Calculated properties

Calculations on lead on the aluminum site (Pb_Al) in CoAgAl₂ (P4/mmm, tetragonal) (1-in-16 replacement) with PET-OMat-S (machine-learned potential) yield a substitutional energy of 2.4 eV.

With GGA-PBEsol, we obtain for a (110) slab of chalcopyrite CuGaSe₂ (I-42d, tetragonal) (thickness t = 11.9 Å) a calculated direct gap E_g,dir of 0.906 eV. Experiment gives bulk CuGaSe2 (chalcopyrite, I-42d) a band gap of 1.73 eV (low temperature).

Calculations on the (110) surface of SnSiGe2 (I-42d) (4.2 Å film, hydrogen-capped) with DFT-LDA yield an E_surf with the bulk solid and H₂ molecules as reference states of 0.148 J/m².

Calculations on a (11-20) slab of Ga₂AlP₃ (P3m1, trigonal) (thickness t = 7.8 Å) with GGA-PBE yield a CBM depth below vacuum of 4.2 eV.

With SevenNet-l3i5 (machine-learned potential), we obtain for GeSi₂C₂ (R3m, rhombohedral) an elastic stiffness constant C44 of 65.77 GPa, an isotropic Poisson ratio (VRH) of 0.274 and a Vickers hardness predicted by an empirical model of 11.83 GPa.

With GGA-PBEsol, we obtain for a (001) slab of Co₃Cu₂ (C2/m, monoclinic) (thickness t = 7.9 Å) a magnetic moment of 1.0 μB/atom.

Calculations on antimony on the selenium site (Sb_Se) (site 3 of 3) in ordered MoSe₁.₅Te₀.₅ (P3m1, trigonal) (doped at 1 in 12, biaxially strained by -1.5% in the (0001) plane) with DFT-LDA (remark: doubtful: it includes the strain energy of another functional's geometry) yield a substitutional energy of 1.9 eV.

With r2SCAN+D3(BJ), we obtain for antimony on the tungsten site (Sb_W) in NbWSe₄ (P-6m2, hexagonal) (1-in-4 replacement) a DOS within ~0.4 eV of E_F of 0.465 states/eV per atom.